Calculated properties

formula, space group, method, remark, result
ordered Sc0.25In0.5Al0.25N, Cmmm, TASK, doubtful, hole eff. mass (directional harmonic avg.) 0.465 mₑ
Ag3NbSe2Te2, Cmm2, DFT-PBEsol, -, hole eff. mass (directional harmonic avg.) 0.446 mₑ; isotropic shear modulus μ (Hill approximation) 12.51 GPa; polycrystalline Young's modulus (Hill) 32.24 GPa; Poisson's ratio (Voigt–Reuss–Hill average) 0.288; polycrystalline longitudinal elastic wave velocity v_l 2.685 km/s
InGaAl2Sb4, I-4, DFT-r2SCAN, -, hole eff. mass (directional harmonic avg.) 0.136 mₑ
AgCuAl2Se4, I-4, DFT-r2SCAN, -, hole eff. mass (directional harmonic avg.) 0.568 mₑ
ordered Cs0.5Na0.5S, Imm2, DFT-PBEsol, doubtful: two programs disagree under PBEsol, hole eff. mass (directional harmonic avg.) 1.972 mₑ
Al2AsPSe8, C2, rVV10, -, hole eff. mass (directional harmonic avg.) 0.623 mₑ; isotropic shear modulus μ (Hill approximation) 9.18 GPa; polycrystalline Young's modulus (Hill) 24.02 GPa; Poisson's ratio (Voigt–Reuss–Hill average) 0.308; polycrystalline longitudinal elastic wave velocity v_l 2.849 km/s
LiCuGa2SeS3, Cm, DFT-PBEsol, doubtful, hole eff. mass (directional harmonic avg.) 0.510 mₑ
ordered SrZr0.5Ti0.5O3, C2/m, rMS-RPBEl, doubtful, hole eff. mass (directional harmonic avg.) 1.843 mₑ
Ba2AlInO5, Fmm2, r²SCAN+D3(BJ), doubtful, hole eff. mass (directional harmonic avg.) 2.379 mₑ
SnGeS3, R-3, TASK, -, hole eff. mass (directional harmonic avg.) 0.807 mₑ
ordered SiSbTe1.5Se1.5, P1, r²SCAN+D3(BJ), -, hole eff. mass (directional harmonic avg.) 0.720 mₑ; frequency of the highest optical mode at Γ in the computed cell 520.8 cm^-1; enthalpy of mixing ΔH_mix from the R-3 end members SiSbTe3 and SiSbSe3 4.756 meV atom⁻¹
Na3Ag3Sb2, R-3m, DFT-r2SCAN, -, hole eff. mass (directional harmonic avg.) 0.290 mₑ
NaInS2, P3m1, AM05, doubtful, hole eff. mass (directional harmonic avg.) 0.716 mₑ
HgTl2SnBr4, C2/m, DFT-PBEsol, doubtful, hole eff. mass (directional harmonic avg.) 0.444 mₑ
Cs2PbBrI3, Immm, MGGAC, -, hole eff. mass (directional harmonic avg.) 0.317 mₑ
ordered Ga0.25Al0.75P0.75Sb0.25, Cm, DFT-PBEsol, doubtful: the gap is so narrow that the bands may be inverted, hole eff. mass (directional harmonic avg.) 0.306 mₑ
ordered YSc0.5In0.5N2, Pmmm, DFT-PBEsol, -, hole eff. mass (directional harmonic avg.) 0.412 mₑ; isotropic shear modulus μ (Hill approximation) 119.4 GPa; polycrystalline Young's modulus (Hill) 292.4 GPa; Poisson's ratio (Voigt–Reuss–Hill average) 0.224; polycrystalline longitudinal elastic wave velocity v_l 7.361 km/s
RbNaZnO2, C2/m, DFT-r2SCAN, doubtful, hole eff. mass (directional harmonic avg.) 1.202 mₑ
K4AuBr2Cl, P2/m, TASK, doubtful, hole eff. mass (directional harmonic avg.) 2.716 mₑ
Ba2SrTiSn2O9, P-3m1, DFT-PBEsol, doubtful, hole eff. mass (directional harmonic avg.) 1.059 mₑ
ordered InP0.6Sb0.4, I-4m2, r²SCAN+D4, doubtful: the gap is so narrow that the bands may be inverted, hole eff. mass (directional harmonic avg.) 0.073 mₑ
ordered Hg0.25Zn0.75S0.5Se0.5, Pmm2, DFT-r2SCAN, -, hole eff. mass (directional harmonic avg.) 0.294 mₑ
KLiMgTe2, I-4m2, DFT (LDA), -, hole eff. mass (directional harmonic avg.) 0.703 mₑ
Be2MgCdSe4, I-4, DFT-r2SCAN, doubtful: two programs disagree under PBEsol, hole eff. mass (directional harmonic avg.) 0.407 mₑ
KTl2InF4, Pm, DFT-r2SCAN, -, hole eff. mass (directional harmonic avg.) 1.989 mₑ; frequency of the highest optical mode at Γ in the computed cell 306.4 cm^-1
InGa2BAs3P, Cm, DFT-r2SCAN, -, hole eff. mass (directional harmonic avg.) 0.119 mₑ; frequency of the highest optical mode at Γ in the computed cell 612.1 cm^-1; enthalpy of mixing ΔH_mix from the Cm end members InGa2BAs4 and InGa2BP4 9.627 meV atom⁻¹
Ra3Sr3S2O4, P-1, DFT-r2SCAN, -, hole eff. mass (directional harmonic avg.) 0.998 mₑ; frequency of the highest optical mode at Γ in the computed cell 368.9 cm^-1
ordered Al2Si0.5Ge1.5O7, R-3m, DFT-PBEsol, -, hole eff. mass (directional harmonic avg.) 1.084 mₑ; isotropic shear modulus μ (Hill approximation) 65.49 GPa; polycrystalline Young's modulus (Hill) 179.6 GPa; C11 321.4 GPa; C12 139.5 GPa
Rb3LiI8, Cm, DFT-PBEsol, doubtful, hole eff. mass (directional harmonic avg.) 0.517 mₑ
Cs5AuO2S, P4/mmm, DFT-r2SCAN, doubtful, hole eff. mass (directional harmonic avg.) 1.897 mₑ
CaMg5Se6, C2/m, DFT-PBEsol, -, hole eff. mass (directional harmonic avg.) 0.356 mₑ; isotropic shear modulus μ (Hill approximation) 40.46 GPa; polycrystalline Young's modulus (Hill) 99.65 GPa; Poisson's ratio (Voigt–Reuss–Hill average) 0.232; polycrystalline longitudinal elastic wave velocity v_l 5.269 km/s
Al5NP3As, R3m, DFT-r2SCAN, -, hole eff. mass (directional harmonic avg.) 0.365 mₑ